First-principles data

Task: estimate the PBEsol on HSE06 geometries result for a vanadium-for-Ge substitution in rutile GeO$_{2}$ (charge 0, spin 1/2, about D2h symmetry, nucleus: O with 2 Ge at 1.88 Å and 1 V at 1.92 Å, 1.92 Å from the atom with the most spin, mean of 2 alike).
Answer: ¹⁷O A$_{iso}$ 3.38 MHz, ¹⁷O dipolar hyperfine coupling T (A∥ = a$_{iso}$ + 2T) 1.12 MHz, ¹⁷O quadrupolar coupling constant C$_{Q}$ 5.73 MHz and Voronoi spin population of the atom -0.012 electrons

Q: What does DFT (PBEsol) give for the amorphous phase of Ti$_{60}$Al$_{15}$O$_{25}$ (amorphized by a melt-quench cycle) (remark: a learned potential made the glass)?
A: The D(E$_{F}$) is 0.77 states/(eV atom).

Q: What does r²SCAN+rVV10 give for a short-circuited TiC(111)/ZrO$_{2}$(001)/TiC(111) capacitor with a polar Pca2_1 film and Ti-terminated electrodes (8 cation layers thick, rock-salt TiC strained to match the film, abrupt interfaces, single domain, polarization referenced to cubic fluorite, layers numbered from the interface the polarization points away from) (remark: not checked against measurements; the film became distorted at an interface)?
A: The DOS at the Fermi level in cation layer 1 is 0.19 per eV per cation, the DOS at the Fermi level in cation layer 2 is 0.026 per eV per cation, the DOS at the Fermi level in cation layer 3 is 0.0047 per eV per cation, the DOS at the Fermi level in cation layer 4 is 0.0020 per eV per cation, the DOS at the Fermi level in cation layer 5 is 0.0065 per eV per cation and the DOS at the Fermi level in cation layer 6 is 0.071 per eV per cation.

Task: estimate the RPBE//rev-vdW-DF2 result for the reaction Ti(N(CH3)2)2Cl2* → Ti(N(CH3)2)2Cl* + Cl* on Al-terminated γ-TiAl(110) precovered with 3.7 CH3CH(CH2)CH3 per nm² (cell cross-section 1.37 nm^2) (remark: the surface itself rearranges; may include the slab's own magnetism; the layer rearranges into a higher form than its reference, and a lower one may exist; may include a further rebuilding of the surface; getting through the layer probably has a higher barrier; the reactant is unbound in this method, so this means little).
Answer: activation energy (E$_{a}$) relative to the adsorbed reactant state 4.44 eV

Task: estimate the r²SCAN + T-matrix and Boltzmann transport result for the Zr$_\text{Al}$ defect in α-Al$_{2}$O$_{3}$ (charge state 0, 1 unpaired electron, isotropic average) (remark: this method missed its lab check; leaves out scattering by the defect's spin or reorientation).
Answer: critical defect concentration for a 10% drop in κ$_{L}$ at 300 K 1.7e+19 cm^-3 and critical defect concentration for a 50% drop in κ$_{L}$ at 300 K 3e+20 cm^-3

Task: estimate the HISS result for the N$_\text{O}$ defect in anatase TiO$_{2}$ (μ$_{tot}$(q = +6) = 1 μB, μ$_{tot}$(q = +5) = 0 μB, q = +5 in a metastable atomic configuration) (remark: it has rearranged away from the named sites; one charge is never the lowest (negative U); an unsure charge correction; the host also self-traps holes; such values missed their lab check).
Answer: vertical emission energy for radiative hole capture at charge state +5 0.42 eV and vertical hole photoionization energy of the defect in charge state +6 4.30 eV

Task: estimate the r²SCAN+rVV10 result for an isolated slab with 6 metal-atom layers built from bulk ferroelectric Pca21 Hf$_{0.5}$Zr$_{0.5}$O$_{2}$ in the (001) orientation (polar axis c, Hf and Zr in alternate planes, 1×2 cell, with 2 × (OH⁻ added on the positive face and H⁺ added on the negative face), doped with 1 Y for Hf and 1 interstitial H per 53 Å² cell, dopants in the outermost cation layer at the polarization's negative face) (remark: not checked against measurements).
Answer: average bond-vector distortion on doping, cation layer 1 counted from the P⁺ face 0.00 angstrom, average bond-vector distortion on doping, cation layer 2 counted from the P⁺ face 0.00 angstrom, average bond-vector distortion on doping, cation layer 3 counted from the P⁺ face 0.02 angstrom, average bond-vector distortion on doping, cation layer 4 counted from the P⁺ face 0.04 angstrom, average bond-vector distortion on doping, cation layer 5 counted from the P⁺ face 0.16 angstrom and average bond-vector distortion on doping, cation layer 6 counted from the P⁺ face 0.24 angstrom

Task: estimate the DFT (PBEsol) result for a cluster of 5 rhenium atoms on an octahedrally coordinated (1T) PtSe$_{2}$ monolayer (prior to any reaction with the substrate) (remark: the same calculation in r2SCAN+rVV10 missed its lab check; rests on an intact structure that is metastable against reacting with the surface; the flat form isn't level).
Answer: heaped or upright minus flat-lying energy difference -1.99 eV

Q: What does ωB97M-V/SMD//B3LYP-D4 give for the first transition state for cleavage of the Si-N bond in the silicon nitride cluster model Si(NH$_{2}$)(OH)$_{2}$-NH$_{2}$ by aqueous H$_{2}$F$_{3}$⁻ (3 further explicit waters, etchant at 1 mol/L, associative path; at this point: Si-F forms and H transfer)?
A: The Si-N Wiberg bond order (bond to the leaving group) is 0.85, the charge of the central Si in Knizia's intrinsic atomic orbital scheme is 1.85 e, the IAO charge q(N) of the leaving atom is -1.06 e and the WBI(Si–F, forming) is 0.11.

Task: estimate the rev-vdW-DF2 result for Al(iPr-amd)(CH3)2 adsorbed on Al/Cu-terminated η2-CuAl(001) (axes b < c < a) (iPr-amd: N,N'-diisopropylacetamidinate).
Answer: shortest C–Al bond length between adsorbate and surface 2.08 angstrom, shortest N–Al bond length between adsorbate and surface 2.02 angstrom, maximum Al-C bond length within the adsorbate 2.50 angstrom, C–C bond distance in the adsorbate 1.53 angstrom, maximum Al-N bond length within the adsorbate 2.01 angstrom and maximum C-N bond length within the adsorbate 1.58 angstrom

Q: What does HSE06 (relaxed in HSE06) + transition-state theory with r²SCAN prefactors give for interstitial H in amorphous In-Hf oxide (In:Hf = 5:1) (155-atom sample no. 3) (remark: a learned potential made the glass; the activation energy is too high, to judge by measurements on In-Ga-Zn oxides)?
A: The log₁₀ D$_{q}$ (cm² s⁻¹), q = +1, at 100 °C is -16.8, the log₁₀ D$_{q}$ (cm² s⁻¹), q = +1, at 200 °C is -13.6, the log₁₀ D$_{q}$ (cm² s⁻¹), q = +1, at 300 °C is -11.4 and the log₁₀ D$_{q}$ (cm² s⁻¹), q = +1, at 400 °C is -9.9.

Q: What does RPBE ΔSCF on r²SCAN+rVV10 geometries give for an O atom (bonded to C and Si, and to Ni of the surface) of intact adsorbed Si(OEt)4 on clean NiSi(010) surface (indexed in Pnma with b as the shortest axis) (adsorbed at a surface density of 0.44 × 10¹⁴ per cm²) (remark: not checked against measurements; the thin slab distorts; the surface is metastable, as it has a lower form)?
A: The core-level O 1s binding-energy shift (relative to O bonded to C and Si in gaseous Si(OEt)4, after adding the adsorbate-free surface's work function) is 0.41 eV.

Task: estimate the ωB97X-D3(BJ) result for the transition state of the gas-phase reaction Mo(cyclo[CH2CHCHCHCHCHCH])(CO)2 + Si(OH)(OSiH3)3 → MoH(OSi(OSiH3)3)(cyclo[CH2CHCHCHCHCHCH])(CO)2 (singlet path; second reactant: a molecular model of a lone silanol; surface modeled: silica).
Answer: interatomic distance R(H-O) of the cleaving bond 1.41 angstrom, bond order (Mayer) of the H–O bond undergoing cleavage 0.22, interatomic distance R(Mo-H) of the incipient bond 1.70 angstrom, Mayer bond order of the incipient Mo···H bond 0.51, interatomic distance R(Mo-O) of the incipient bond 2.18 angstrom and Mayer bond order of the incipient Mo···O bond 0.36

Task: estimate the HSE06 hybrid DFT result for interstitial F near the interface of amorphous Al2O3 on amorphous InGaZnO4 (0.2 Å into the amorphous Al2O3 from interface 1, bonded to 2 Al at charge +1, bonded to 3 Al at charge -1) (remark: one site in one model; this method missed its lab check).
Answer: isotropic 17O hyperfine parameter at the most spin-polarized atom in charge state 0 -77.1 MHz

Task: estimate the r²SCAN with a full core hole result for an O atom (of a hydroxyl; neighbours Zn at 2.07 Å (which has 4 O), In at 2.16 Å (5 O), In at 2.20 Å (6 O); H at 0.966 Å; 0.97 Å from the defect) at interstitial H (charge +1; as a hydroxyl; nearest metals Zn at 2.5 Å, Zn at 2.6 Å, In at 2.6 Å, In at 2.6 Å and Zn at 2.8 Å) in a-In-Zn-O (cation ratio In:Zn = 1:2) (broadening of 1 eV, energy axis shifted so the ZnO peak matches experiment) (remark: such values missed their lab check; a learned potential made the glass).
Answer: photon energy at which the O K-edge absorption cross section first reaches 0.25 Mb 533.26 eV, center of gravity of the O K-edge absorption from 528 to 548 eV 539.42 eV, position of the 1st of 2 absorption peaks at the O K edge 535.7 eV and absorption peak position E$_{peak}$ at the O K edge (peak 2 of 2) 538.8 eV

Task: estimate the HISS result for a regular O atom (as a self-trapping site) near the interface of amorphous HfO2 on amorphous InGaZn4O7 (distance to interface 1 = 3.7 Å, in a-HfO$_{2}$, Hf coordination number 2) (remark: one site in one model; a metastable level in HSE06; the same calculation in HSE06 missed its lab check).
Answer: thermodynamic charge-state transition energy (+2/+1) measured from the valence band top of amorphous InGaZn$_{4}$O$_{7}$ 1.64 eV and thermodynamic charge-state transition energy (+1/0) measured from the valence band top of amorphous InGaZn$_{4}$O$_{7}$ 1.63 eV

Task: estimate the PBE0-D3(BJ)/SMD//B3LYP-D4 result for Si-N bond breaking by HF(aq) plus H$_{3}$O⁺(aq) in SiCN modeled as a Si(NH$_{2}$)$_{3}$-N(CH$_{3}$)SiH$_{3}$ cluster (explicit solvation by 3 extra waters, 1 molar etchant in preassociated form, associative channel) (remark: this method missed its lab check; no saddle was found, so a constrained structure stands in for it).
Answer: G(TS1) − G(separated reactants) for Si–O formation at 25 °C -31.8 kJ/mol

Q: What does r2SCAN meta-GGA give for an O vacancy with 2 N in place of 2 O beside it near the interface of Al2O3 on Si(001) (0.2 Å into the amorphous Al2O3 from interface 1, the upper (001) face of Si against Al2O3) (remark: one site in one model; shallow levels aren't counted; includes a wider rearrangement of the stack; its rebonding leaves an atom further out short of a bond)?
A: The ground-state charge state in the p-type limit (E$_{F}$ at the Si VBM) is 1 e and the equilibrium charge state at E$_{F}$ = E$_{C}$ in Si is -2 e.

Q: What does rev-vdW-DF2//r²SCAN+rVV10 give for the etch step F(g) → F (on its neighbour Si), with the surface's Si-Si parted (the first reaction of F• near the C-Si back bond of (*Si)2CF2; once the site has reacted with 1 F2; C in place of the reacting Si atom) on Si(100)-(2×1):F with one F on each dimer atom (1.18 nm^2 surface supercell) (remark: r2SCAN+rVV10 missed its lab check on barriers; a barrierless path may exist; a lower path may exist; another bond may react more easily; its electronic state is in doubt; semilocal DFT tends to lower or remove radicals' barriers; the etchant has already bound at the start; the path was followed in a higher electronic state; the saddle may be that of another motion)?
A: The ΔE‡ relative to the initial state is 0.34 eV and the ΔE$_{TS}$ (relative to the separated reactants) is -3.13 eV.

Task: estimate the rev-vdW-DF2 result for the reaction SiH2OCH(CH3)2* → SiHOCH(CH3)2* + H* on Si/Ti-terminated C54-TiSi2(131) (axes a < b < c) (remark: this method missed its lab check).
Answer: activation energy (E$_{a}$) relative to the adsorbed reactant state 0.72 eV

Task: estimate the HSE06 hybrid DFT result for the Na$_\text{Cd}$ defect in cubic ordered Mg$_{0.75}$Cd$_{0.25}$Te (P$\bar{4}$3m) (ordered compound, μ$_{i}$ set to the pure elements) (remark: a lower state may be missing; not checked against measurements).
Answer: formation energy (E$_{F}$ = E$_{g}$/2) 0.00 eV, most stable charge state with the Fermi level at midgap -1 e, E$_{form}$ at the VBM (q = +1) 0.95 eV and E$_{form}$ at the VBM (q = -1) 1.37 eV

Task: estimate the G0W0@ωB97X-D3(BJ)//ωB97X-D3(BJ) result for gaseous Ir(PH3) (name: (phosphine)iridium) (remark: not checked against measurements).
Answer: IE of occupied level 7, numbered from the top with degenerate levels merged 14.2 eV and IE of occupied level 8, numbered from the top with degenerate levels merged 21.4 eV

Q: What does HSE06 hybrid DFT give for carbon substituted for silicon near the interface of Al$_{2}$O$_{3}$ with the (0001) face of 4H-SiC (Si face ((0001)) of 4H-SiC in contact with Al$_{2}$O$_{3}$, interface 1, 1.0 Å in on the 4H-SiC side, 3 C + 1 O neighbours bonded) (remark: one site in one model; one charge is only metastable; includes a wider rearrangement of the stack; this method missed its lab check)?
A: The thermodynamic charge-state transition energy (+1/0) measured from the valence band top of amorphous Al$_{2}$O$_{3}$ is 1.31 eV, the (+1/0) charge transition level below the CBM of amorphous Al$_{2}$O$_{3}$ is 4.13 eV, the thermodynamic transition level ε(0/-1) relative to the 4H-SiC valence band maximum is 3.66 eV, the depth of the 0/-1 charge transition level below the conduction band edge of 4H-SiC is -0.52 eV, the thermodynamic charge-state transition energy (0/-1) measured from the valence band top of amorphous Al$_{2}$O$_{3}$ is 5.26 eV and the (0/-1) charge transition level below the CBM of amorphous Al$_{2}$O$_{3}$ is 0.18 eV.

Q: What does PBEsol ΔSCF on r²SCAN+rVV10 geometries give for a C atom (in a molecule with no bond to the surface; bonded to 3 C and Pt) of intact adsorbed Pt(MeCp)Me3 on clean NiAl(110) (adsorbed at a surface density of 1.08 × 10¹⁴ per cm²) (remark: not checked against measurements; a charge-transfer final state, so the main line may lie higher)?
A: The core-level C 1s binding-energy shift (relative to C bonded to 3 C and Pt in gaseous Pt(MeCp)Me3, after adding the adsorbate-free surface's work function) is -0.75 eV.